Calculated properties

- Ga<sub>2</sub>TaZr (space group Pnma): r²SCAN resistivity × MFP, worst axis 29.6 ×10⁻¹⁶ Ω m²